Computed values

Formula, System, Theory, Remark, Result
non-crystalline HfO2 with 6.7 surface OH groups per square nanometer, "reaction O-H* + HfCl4 → O-HfCl3* + HCl at a full inhibitor layer of (dimethylamino)trimethylsilane (bound by SiMe3(NMe2) + H* → SiC3H9* + C2H7N; 2.5 per nm²), less one molecule per cell,, 1.19 nm² cell, gas at 10 Pa", transition-state theory on HSE06-D3(BJ)//r2SCAN+rVV10, "not checked against measurements; from a constrained structure, not a true saddle; one patch of a glass that a learned potential made; the products lie above the transition state; with estimated vibrations", Arrhenius activation energy of the reaction from the adsorbed state (250 °C) 1.51 eV; log10 of the rate constant of the reaction from the adsorbed state in s⁻¹ (250 °C) -1.4; log10 of the reaction probability per collision (250 °C) 0.0
bare W(110) slab, "reaction HfCp(OMe)3 → C8H13HfO3* + H* (by C-H scission; HfCp(OMe)3 = (cyclopentadienyl)trimethoxohafnium) at a full inhibitor layer of aniline (bound by aniline → C6H6N* + ½ H2; 2.0 per nm²), less one molecule per cell,, 1.48 nm² cell, gas at 10 Pa", transition-state theory on r2SCAN+rVV10, not checked against measurements; with estimated vibrations, Arrhenius activation energy of the reaction from the adsorbed state (250 °C) 0.60 eV; log10 of the prefactor of the reaction from the adsorbed state in s⁻¹ (250 °C) 13.1; log10 of the rate constant of the reaction from the adsorbed state in s⁻¹ (250 °C) 7.3; log10 of the reverse rate constant in s⁻¹ (250 °C) 2.7; log10 of the reaction probability per collision (250 °C) 0.0
bare Ru(0001) slab, "reaction Ru(tmm)(CO)3 → C7H5O3Ru* + H* (by C-H scission; Ru(tmm)(CO)3 = tricarbonyl(trimethylenemethane)ruthenium) at a full inhibitor layer of 3-hexyne (bound by hexyne → C6H9* + ½ H2; 3.2 per nm²), 1.57 nm² cell, gas at 10 Pa", transition-state theory on r2SCAN+rVV10, "not checked against measurements; the inhibitors move aside, over an unknown barrier; with estimated vibrations", Arrhenius activation energy of the reaction from the adsorbed state (250 °C) 1.76 eV; log10 of the prefactor of the reaction from the adsorbed state in s⁻¹ (250 °C) 12.5; log10 of the rate constant of the reaction from the adsorbed state in s⁻¹ (250 °C) -4.5; log10 of the reverse rate constant in s⁻¹ (250 °C) 4.2; log10 of the reaction probability per collision (250 °C) -18.8
non-crystalline Al2O3 with 7.2 surface OH groups per square nanometer, "reaction O-H* + Zr(NMe2)4 → O-Zr(NMe2)3* + HNMe2 (Zr(NMe2)4 = tetrakis(dimethylamido)zirconium), 1.11 nm² cell, gas at 10 Pa", transition-state theory on ωB97M-V//r2SCAN+rVV10, r2SCAN+rVV10 missed its lab check on sticking probabilities; crowded by its periodic images; includes a surface proton's move; one patch of a glass that a learned potential made; the slab has a lower form, Arrhenius activation energy of the reaction from the adsorbed state (250 °C) 0.24 eV; log10 of the rate constant of the reaction from the adsorbed state in s⁻¹ (250 °C) 9.4
a-SiO2 slab with 4.1 OH per nm² following Mo(CO)6 → Mo(CO)5(ads) + CO(g), "reaction Mo(CO)5* + H2 → Mo(CO)5(H2) (which leaves the surface), 1.45 nm² cell, gas at 10 Pa", transition-state theory on ωB97M-V//r2SCAN+rVV10, not checked against measurements; one patch of a glass that a learned potential made; the slab has a lower form, Arrhenius activation energy of the reaction from the adsorbed state (250 °C) 0.42 eV; log10 of the rate constant of the reaction from the adsorbed state in s⁻¹ (250 °C) 6.6; log10 of the reverse rate constant in s⁻¹ (250 °C) 10.0; Arrhenius activation energy of desorption of the gaseous product (250 °C) 0.70 eV; log10 of the rate constant of desorption of the gaseous product in s⁻¹ (250 °C) 11.4; log10 of the reaction probability per collision (250 °C) -5.1
bare Cu(111) slab, "reaction Ru(EtCp)2 → C14H17Ru* + H* (by C-H scission; Ru(EtCp)2 = bis(ethylcyclopentadienyl)ruthenium) at a full inhibitor layer of HCOOH (bound by HCOOH → CHO2* + ½ H2; 6.7 per nm²), less one molecule per cell,, 1.48 nm² cell, gas at 10 Pa", transition-state theory on optB88-vdW//r2SCAN+rVV10, not checked against measurements; an unconfirmed saddle; with estimated vibrations, Arrhenius activation energy of the reaction from the adsorbed state (250 °C) 1.80 eV; log10 of the rate constant of the reaction from the adsorbed state in s⁻¹ (250 °C) -3.5; log10 of the reverse rate constant in s⁻¹ (250 °C) 11.2; log10 of the reaction probability per collision (250 °C) -11.7
pristine (100) surface of TiN, "reaction Ru(tmm)(CO)3 → Ru(tmm)(CO)2* + CO* (Ru(tmm)(CO)3 = tricarbonyl(trimethylenemethane)ruthenium) at a full inhibitor layer of CF3COOH (bound by CF3COOH → C2O2F3* + ½ H2; 5.6 per nm²), less one molecule per cell,, 1.78 nm² cell, gas at 10 Pa", transition-state theory on rev-vdW-DF2//r2SCAN+rVV10, "not checked against measurements; from a constrained structure, not a true saddle; its electronic state is in doubt; with estimated vibrations", "Arrhenius activation energy of the reaction from the adsorbed state (250 °C) 1.32 eV; log10 of the rate constant of the reaction from the adsorbed state in s⁻¹ (250 °C) -1.4; log10 of the forward rate per site in s⁻¹, ignoring the reverse reaction (250 °C) -11.2"
amorphous Si3N4 with 4.3 NH2 and 4.3 NH per nm², "reaction RuCpEt(CO)2 → RuC9H10O2* (in which the surface's Si-N bond parts; RuCpEt(CO)2 = dicarbonyl(cyclopentadienyl)(ethyl)ruthenium) at a full inhibitor layer of acetic acid (bound by AcOH + NH2* → C2H3O2* + NH3; 4.3 per nm²), less one molecule per cell,, 1.16 nm² cell, gas at 10 Pa", transition-state theory on r2SCAN+rVV10, not checked against measurements; its edge-sharing tetrahedra may be unusually reactive; one patch of a glass that a learned potential made; the slab has a lower form; with estimated vibrations, "Arrhenius activation energy of the reaction from the adsorbed state (250 °C) 1.44 eV; log10 of the prefactor of the reaction from the adsorbed state in s⁻¹ (250 °C) 11.1; log10 of the rate constant of the reaction from the adsorbed state in s⁻¹ (250 °C) -2.8; log10 of the reverse rate constant in s⁻¹ (250 °C) -1.2; log10 of the forward rate per site in s⁻¹, ignoring the reverse reaction (250 °C) -9.4"
"NH2/H-terminated Si(100)-(2×1) (one of each per dimer, all NH2 on the same side of the dimer row)", "reaction NH2* + BuSH → SBu* + NH3 (BuSH = butanethiol), 1.18 nm² cell, gas at 10 Pa", transition-state theory on rev-vdW-DF2//r2SCAN+rVV10, this method missed its lab check on sticking probabilities, Arrhenius activation energy of the reaction from the adsorbed state (250 °C) 0.49 eV; log10 of the rate constant of the reaction from the adsorbed state in s⁻¹ (250 °C) 5.5; log10 of the reverse rate constant in s⁻¹ (250 °C) 5.0; log10 of the reaction probability per collision (250 °C) -7.0
amorphous TiO2 with 4.1 OH per nm², "reaction O-H* + MoO2Cl2 → O-MoO2Cl* + HCl, 1.46 nm² cell, gas at 10 Pa", transition-state theory on rev-vdW-DF2//r2SCAN+rVV10, this method missed its lab check on sticking probabilities; a higher saddle may lie on the way; one patch of a glass that a learned potential made, Arrhenius activation energy of the reaction from the adsorbed state (250 °C) 0.32 eV; log10 of the rate constant of the reaction from the adsorbed state in s⁻¹ (250 °C) 10.4; log10 of the reverse rate constant in s⁻¹ (250 °C) 10.7; log10 of the reaction probability per collision (250 °C) 0.0
bare Mo(110) slab, "reaction pyrrole → C4H4N* + H* (by C-H scission), 1.12 nm² cell, gas at 10 Pa", transition-state theory on optB88-vdW//r2SCAN+rVV10, r2SCAN+rVV10 missed its lab check on sticking probabilities, Arrhenius activation energy of the reaction from the adsorbed state (250 °C) 0.76 eV; log10 of the rate constant of the reaction from the adsorbed state in s⁻¹ (250 °C) 6.3; log10 of the reverse rate constant in s⁻¹ (250 °C) 3.5; log10 of the reaction probability per collision (250 °C) 0.0
"amorphous MoO3 surface bearing 4.1 OH groups per square nanometer, a model of the native oxide on Mo metal", "reaction O-H* + HfCp(OMe)3 → O-Hf(C5H5)(OMe)2* + MeOH (HfCp(OMe)3 = (cyclopentadienyl)trimethoxohafnium), 1.46 nm² cell, gas at 10 Pa", transition-state theory on HSE06-D3(BJ)//r2SCAN+rVV10, "r2SCAN+rVV10 missed its lab check on sticking probabilities; an upper limit; from a constrained structure, not a true saddle; includes a rearrangement of the surface; one patch of a glass that a learned potential made; with estimated vibrations", Arrhenius activation energy of the reaction from the adsorbed state (250 °C) 0.64 eV; log10 of the rate constant of the reaction from the adsorbed state in s⁻¹ (250 °C) 7.5